First-principles data

According to HSE06, MgNi₂O₅ (space group C222₁, #20) (remark: doubtful) has a theoretical largest E_g near the Fermi energy of 1.086 eV.
According to HSE12s, a Ca-on-Au substitution (Ca_{Au}) in Nb₃Au (space group Pm-3n, #223) (on 1 of 8 sublattice sites) has a density of states N(E) averaged over approximately E_F ± 0.4 eV of 0.970 states/eV per atom.
At the PBEsol level, Bi substituting for S (next to 2 Cu) in RbGd2CuS4 (space group Cmcm) (1 in 16) shows a unit cell dimension a of 3.963 Å, a b of 13.89 Å, a c-axis lattice parameter of 13.75 Å, a ⟨d_NN⟩ (dopant site, 2-fold coordination) of 2.657 Å and a per-atom volume change ΔV/V_0 of 2.710 %.
According to r2SCAN+SOC, a neutral Rh vacancy (V_{Rh}) in NbRh₂Zn (space group I4/mmm, #139) (32-atom simulation cell) has a density of states N(E) averaged over approximately E_F ± 0.4 eV of 0.432 states/eV per atom.
According to PBEsol, Sr₄Ga₂SiGeN₂ (space group Pm, #6) has a formation enthalpy of -0.69 eV per atom.
According to PBEsol, Sr₂RuCuO₆(100) (space group I4/m, #87) (slab thickness = 5.2 Å) has a mean nearest-neighbour distance of 1.899 Å, a z_max − z_min of the slab's atomic positions of 5.708 Å and a shortest interatomic distance d_min of 1.717 Å.
At the HSE06 level, MgZrRh(100) (space group Pnma, #62) (slab thickness = 11.1 Å) shows a density of states N(E) averaged over approximately E_F ± 0.2 eV of 0.469 states/eV per atom.
At the r2SCAN level, MnNi₂Ga₃(110) (space group P4/mmm, #123) (slab thickness = 5.8 Å) shows a density of states N(E) averaged over approximately E_F ± 0.2 eV of 0.503 states/eV per atom and a largest atomic spin magnetic moment of 4.102 μB.
According to BEEF-vdW, Co substituting for Ru (next to 8 Al, 2 Ni and 4 Ru) in Ru5Ni2Al7 (space group P4/mmm) (20% Co) has a density of states N(E) averaged over approximately E_F ± 0.4 eV of 0.602 states/eV per atom, a DOS spin polarization near E_F of 2.41 %, a net spin magnetic moment per cell of 0.359 μB and a largest atomic spin magnetic moment of 0.471 μB.
According to optB88-vdW, NbTi₂Se₆ (space group C2/m, #12) (remark: doubtful: it includes the strain energy of another functional's geometry) has a formation enthalpy of -1.06 eV per atom.
At the r2SCAN level, a neutral H interstitial (Hᵢ) in Hf₄NbC₂N₃ (space group I4mm, #107) (50-atom simulation cell) shows a density of states N(E) averaged over approximately E_F ± 0.4 eV of 0.276 states/eV per atom.
At the HSE06 level, Zr₂PtPdGa₂(11-20) (space group P-6m2, #187) (slab thickness = 4.5 Å) (remark: doubtful: it includes the strain energy of another functional's geometry) shows a surface formation energy of 1.74 J m-2.